DFT results

[ωB97M-V//ωB97X-D3(BJ)] the gas-phase dissociative ionization e⁻ + Mg(iPr)Cl → Mg(iPr) + Cl⁺ + 2 e⁻ (remark: not checked against measurements): thermodynamic threshold energy at 0 K = 17.87 eV
[transition-state theory on RPBE//r²SCAN+rVV10] GaN(10-10), with one OH on each top Ga and one H on each top N, etch step *Ga + *OH + HF(g) → *Ga-F + H2O(g) (HF turning OH into H2O), 0.99 nm² cell (remark: not checked against measurements; the products lie above the transition state): log10 of the reaction rate per free site in s⁻¹ from the gas phase at 1 Torr and 600 °C = 1.9, log10(k/s⁻¹) for barrier crossing from the adsorbed state at 25 °C = 5.6, log10(k/s⁻¹) for barrier crossing from the adsorbed state at 250 °C = 8.4, log10(k/s⁻¹) for barrier crossing from the adsorbed state at 600 °C = 9.9